Nb2W3MoC6 (space group Pmm2), neutral molybdenum vacancy, 48-atom supercell | r²SCAN | average outward displacement of the defect's nearest neighbors 0.144 Å | largest atomic shift in the host crystal 0.168 Å
Ti2WGe2 (space group P4/mbm), neutral Ti vacancy, 30-atom cell | r²SCAN | average outward displacement of the defect's nearest neighbors -0.169 Å | largest atomic shift in the host crystal 0.291 Å
FGT (Fe3GeTe2) (space group P63/mmc), neutral iron vacancy (10-fold site), 36-atom supercell | rVV10 | average outward displacement of the defect's nearest neighbors -0.006 Å | largest atomic shift in the host crystal 0.115 Å
LaCu2Sb2S2O4 (space group I4/mmm), neutral Cu vacancy, 44-atom cell | r2SCAN+D3(BJ) | average outward displacement of the defect's nearest neighbors 0.061 Å | largest atomic shift in the host crystal 0.154 Å
tetragonal sodium alanate, neutral aluminum antisite on the sodium site, 60-atom supercell | r²SCAN | average outward displacement of the defect's nearest neighbors 0.002 Å | largest atomic shift in the host crystal 0.082 Å
Ga8P5Sb3 (space group R3), neutral Ga vacancy (next to 4 P), 32-atom cell | r²SCAN | average outward displacement of the defect's nearest neighbors 0.136 Å | largest atomic shift in the host crystal 0.299 Å
MnFeSi (space group P3m1), neutral manganese vacancy (8-fold site), 36-atom supercell | r²SCAN (remark: not the ground state; doubtful) | average outward displacement of the defect's nearest neighbors -0.150 Å | largest atomic shift in the host crystal 0.183 Å
YSc4 (space group I4/mmm), neutral scandium vacancy (next to 12 Sc), 25-atom supercell | r²SCAN | average outward displacement of the defect's nearest neighbors 0.013 Å | largest atomic shift in the host crystal 0.126 Å
BaSr3S4 (space group Cmmm), neutral sulfur vacancy (next to 2 Ba and 4 Sr), 48-atom supercell | r²SCAN (remark: doubtful: the run may have ended in a false, metastable or unconverged electronic or spin state) | average outward displacement of the defect's nearest neighbors 0.074 Å | largest atomic shift in the host crystal 0.115 Å
Hf3S2Se3Te (space group Cm), neutral tellurium antisite on the sulfur site (site 2 of 2), 27-atom supercell | r2SCAN+D3(BJ) | average outward displacement of the defect's nearest neighbors 0.062 Å | largest atomic shift in the host crystal 0.064 Å
palladium ditelluride (PdTe2) (space group Pnma), neutral palladium vacancy, 24-atom supercell | r²SCAN | average outward displacement of the defect's nearest neighbors -0.012 Å | largest atomic shift in the host crystal 0.116 Å
Mo2CoNi (space group I4/mmm), neutral cobalt vacancy, 32-atom supercell | r²SCAN | average outward displacement of the defect's nearest neighbors -0.010 Å | largest atomic shift in the host crystal 0.083 Å
SrMg7Al5 (space group Cm), neutral Al-on-Mg antisite (next to 4 Al, 9 Mg and 1 Sr), 26-atom cell | r²SCAN | average outward displacement of the defect's nearest neighbors -0.022 Å | largest atomic shift in the host crystal 0.091 Å
Zr2WMoS8 (space group Pmm2), neutral sulfur vacancy (next to 1 W and 2 Zr), 24-atom supercell | r2SCAN+D3(BJ) | average outward displacement of the defect's nearest neighbors 0.181 Å | largest atomic shift in the host crystal 0.410 Å
CuGaSn2O6 (space group R3), neutral gallium antisite on the copper site, 40-atom supercell | r²SCAN | average outward displacement of the defect's nearest neighbors -0.266 Å | largest atomic shift in the host crystal 0.669 Å
Ga2Al3P5 (space group I-4m2), neutral Ga-on-Al antisite (site 2 of 2), 50-atom cell | HSE | average outward displacement of the defect's nearest neighbors 0.003 Å | largest atomic shift in the host crystal 0.003 Å
CaTcF6 (space group Fm-3m), neutral calcium vacancy, 32-atom supercell | r²SCAN | average outward displacement of the defect's nearest neighbors 0.124 Å | largest atomic shift in the host crystal 0.124 Å
VNi2Si3 (space group R3m), neutral Si-on-Ni antisite (next to 5 Si and 3 V), 24-atom cell | r²SCAN | average outward displacement of the defect's nearest neighbors 0.032 Å | largest atomic shift in the host crystal 0.441 Å
MgCd6Se6Te (space group R3m), neutral cadmium vacancy (site 3 of 6), 42-atom supercell | r²SCAN | average outward displacement of the defect's nearest neighbors -0.154 Å | largest atomic shift in the host crystal 0.222 Å
SrLaRu2Si2 (space group P4mm), neutral lanthanum vacancy, 24-atom supercell | r²SCAN | average outward displacement of the defect's nearest neighbors -0.019 Å | largest atomic shift in the host crystal 0.112 Å
PtTiNb2S8 (space group P3m1), neutral platinum antisite on the sulfur site (site 2 of 8), 36-atom supercell | r2SCAN+D3(BJ) | average outward displacement of the defect's nearest neighbors 0.058 Å | largest atomic shift in the host crystal 0.144 Å
Tl2HgSiSe4 (space group I-42m), neutral thallium vacancy, 32-atom supercell | r²SCAN | average outward displacement of the defect's nearest neighbors -0.070 Å | largest atomic shift in the host crystal 0.471 Å
MgRhCoSi (space group F-43m), neutral magnesium antisite on the cobalt site, 32-atom supercell | r²SCAN | average outward displacement of the defect's nearest neighbors 0.084 Å | largest atomic shift in the host crystal 0.094 Å
Sr2Ag4ZnSn3 (space group P-4m2), neutral silver vacancy (site 2 of 3), 30-atom supercell | r²SCAN | average outward displacement of the defect's nearest neighbors -0.226 Å | largest atomic shift in the host crystal 0.244 Å